compound & space group & method & result \\
\hline
ordered Mg0.25Cd0.75S & P-43m, no. 215 & r²SCAN+rVV10 & V/N 24.3 Å³/atom \\
Hg16Cd15MoO16Se16 & P1 & r²SCAN & K0 56 GPa \\